Calculated properties

crystal	case	method	remark	result
α-quartz SiO2 (10-10) slab, vicinal silanol coverage 7.6 nm⁻²	etch step (*O)2Si(OH)2 + H2O(g) + H2O(g) → (*O)Si(OH)3 + *OH + H2O(g) (H2O breaking the Si-O back bond, with a second H2O as the proton's relay; once the site has reacted with 1 H2O), 1.31 nm² supercell	rev-vdW-DF2//r2SCAN+rVV10	not checked against measurements; a better way to the gas may need less	energy required to desorb the volatile reaction product 0.45 eV
hydroxylated m-HfO2(-111) (2.3 terminal OH and 2.3 μ-OH per nm²)	band of the skeletal bend at C bonded to two C and N (mixed with the bend of CH bonded to two C; the highest in wavenumber of 3 such; one mode per cell) at the reacting site after the step OH* + aniline → NHPh* + H2O, 1.3 nm² supercell	r2SCAN+rVV10	such values missed their lab check in r2SCAN+rVV10; the product may have lower forms	harm. freq. 775 cm^-1